Compound, Symmetry, Theory, Plasma frequency [eV], Rms Fermi velocity [×10⁵ m/s], Resistivity times mean free path [×10⁻¹⁶ Ω m²], Lowest plasma frequency [eV], Highest plasma frequency [eV], Resistivity times mean free path along best axis [×10⁻¹⁶ Ω m²]
SrMgAu2In, I-4m2, r²SCAN, 5.52, 7.35, 12.9, 5.08, 5.73, 11.4